Simulation summary

Formula  System  Theory  Remark  Distance covered in the barrier-crossing hop [Å]  Largest net host-atom displacement for the hop across the barrier [Å]  Migration energy Em for that individual jump from its shallower side, computed with coarser settings [eV]  Energy barrier for that single jump from its lower-energy side at coarser settings [eV]
amorphous GeO2  one Ar atom, at one cell's bottleneck, in a ring of 8 Ge and 8 O atoms, centred 2.09 Å from the nearest atom of the undisturbed glass, closest contact Ar to O 2.60 Å  r²SCAN+rVV10  a learned potential made the glass  5.3  0.3  1.06  1.12